First-principles data

[PBEsol ΔSCF on r2SCAN+rVV10 geometries] W(110) (clean surface), surface W atom (bonded to 10 W, and to C of the adsorbate; level with the adsorbate-free surface's top heavy atom; one of 3 alike) beside reacted tricarbonyl(2,3-dimethylbutadiene)ruthenium (split into C8H10O2Ru (on W) and CO (on W)), coverage 0.88 per nm² (remark: its lab check passed, but had no case like this; other products may be lower): core-level W 4f7/2 binding energy (from the Fermi level, calibrated to one measured line) = 31.12 eV, core-level W 4f7/2 binding-energy shift (relative to the substrate's own line) = -0.27 eV